NiCaP2O7 (space group P-1) by r²SCAN+U => V_zz(Ca) 3.68 ×10²¹ V/m², asymmetry parameter of the electric field gradient at Ca 0.23, magnitude of e²qQ/h at the Ca site 3.63 MHz, maximum calcium nuclear quadrupole resonance (NQR) frequency 0.774 MHz, V_zz(Ni) 0.79 ×10²¹ V/m², asymmetry parameter of the electric field gradient at Ni 0.95
InAgAu2 (space group I-4m2) by r²SCAN => V_zz(Ag) 2.35 ×10²¹ V/m², asymmetry parameter of the electric field gradient at Ag 0.00, V_zz(In) 1.20 ×10²¹ V/m², asymmetry parameter of the electric field gradient at In 0.00, magnitude of e²qQ/h at the In site 22.3 MHz, maximum indium nuclear quadrupole resonance (NQR) frequency 3.72 MHz
NiTeS2 (space group R-3m) by r²SCAN => V_zz(S) 6.05 ×10²¹ V/m², asymmetry parameter of the electric field gradient at S 0.14, magnitude of e²qQ/h at the S site 10.1 MHz, maximum sulfur nuclear quadrupole resonance (NQR) frequency 5.09 MHz
InCuY2S4 (space group Cmcm) by r²SCAN => V_zz(In) 3.35 ×10²¹ V/m², asymmetry parameter of the electric field gradient at In 0.16, magnitude of e²qQ/h at the In site 62.5 MHz, maximum indium nuclear quadrupole resonance (NQR) frequency 10.4 MHz
Sr(OH)Br·4H2O (space group P-1) by r²SCAN+rVV10 => V_zz(Sr) 5.03 ×10²¹ V/m², asymmetry parameter of the electric field gradient at Sr 0.50, magnitude of e²qQ/h at the Sr site 37.1 MHz, maximum strontium nuclear quadrupole resonance (NQR) frequency 6.05 MHz, V_zz(Br) 2.98 ×10²¹ V/m², asymmetry parameter of the electric field gradient at Br 0.36
Tl5PaTe5 (space group C2/m) by r²SCAN+rVV10 => V_zz(Pa) 31.5 ×10²¹ V/m², asymmetry parameter of the electric field gradient at Pa 0.25
NiSc3I3 (space group P21/m) by r²SCAN+rVV10 => V_zz(Ni) -6.03 ×10²¹ V/m², asymmetry parameter of the electric field gradient at Ni 0.24, magnitude of e²qQ/h at the Ni site 23.6 MHz, maximum nickel nuclear quadrupole resonance (NQR) frequency 11.9 MHz
Ni5Mn (space group Cm) by r²SCAN => V_zz(Mn) 0.84 ×10²¹ V/m², asymmetry parameter of the electric field gradient at Mn 0.13, magnitude of e²qQ/h at the Mn site 6.69 MHz, maximum manganese nuclear quadrupole resonance (NQR) frequency 2.00 MHz